Calculated properties

| compound | space group | case | functional | remark | result |
|---|---|---|---|---|---|
| NiH | - | (001) film, about 9 Å thick | DFT-PBE | doubtful | DOS within ~0.2 eV of E$_F$ 0.540 states/eV per atom |
| Ag$_3$Au | C2/m, #12 | (001) slab, 4.9 Å film | DFT-PBE | - | DOS within ~0.2 eV of E$_F$ 0.315 states/eV per atom |
| tin antimonide | I$\bar{4}$m2, #119 | (100) slab, 14.9 Å film | AM05 | - | DOS within ~0.2 eV of E$_F$ 0.498 states/eV per atom |
| ordered TiGe$_{0.5}$Si$_{1.5}$ | C2, #5 | (100) slab, 8.4 Å film | DFT-PBEsol | - | DOS within ~0.2 eV of E$_F$ 0.505 states/eV per atom |
| MnFe2Co | P4mm | (110) surface, 7.9 Å film | DFT-PBEsol | - | DOS within ~0.2 eV of E$_F$ 1.204 states/eV per atom; spin polarisation near the Fermi level 12.31 %; highest spin moment of any atom 2.818 μ_B |
| arsenic | Cmce, #64 | atomically thin sheet, 5 layers | PBE+D3(BJ) | - | DOS within ~0.2 eV of E$_F$ 0.075 states/eV per atom |
| MoNW | I$\bar{4}$m2, #119 | (100) slab, 8.5 Å film | rSCAN | - | DOS within ~0.2 eV of E$_F$ 0.496 states/eV per atom |
| molybdenum digermanide | Pnma, #62 | (001) slab, 17.1 Å film | DFT-PBEsol | - | DOS within ~0.2 eV of E$_F$ 0.308 states/eV per atom |
| cobalt monoaluminide | R$\bar{3}$m, #166 | (10$\bar{1}$0) slab, 4.7 Å film | DFT-PBE | - | DOS within ~0.2 eV of E$_F$ 0.712 states/eV per atom; spin polarisation near the Fermi level -30.57 %; highest spin moment of any atom 1.495 μ_B |
| tetragonal Nb3MoCN2 | I4mm, No. 107 | (100) face, 6.5 Å film | DFT-r2SCAN | doubtful | DOS within ~0.2 eV of E$_F$ 0.542 states/eV per atom |
| CoTi | Pm$\bar{3}$m, #221 | (110) slab, 12.5 Å film | DFT-PBEsol | doubtful | DOS within ~0.2 eV of E$_F$ 0.969 states/eV per atom |
| ordered Zr$_{0.5}$Ti$_{0.5}$Si | P2$_1$/m, #11 | (010) slab, 3.7 Å film | DFT-r2SCAN | - | DOS within ~0.2 eV of E$_F$ 0.590 states/eV per atom |